r²SCAN+rVV10 run on isolated slab with 6 metal-atom layers built from bulk antipolar Pbca Hf0.5Zr0.5O2 in the (001) orientation, indexed on a 10.0 × 5.2 × 5.1 Å cell, Hf and Zr in alternate planes, bare, doped with 1 La for Hf and 1 interstitial H per 53 Å² cell, dopants in the outermost cation layer (remark: this method missed its lab check; includes a lasting rearrangement of the host; includes a rearrangement of a face with the dopants in the middle) finished: La segregation energy with respect to the middle of the slab (negative values favour segregation) = -2.919 eV per La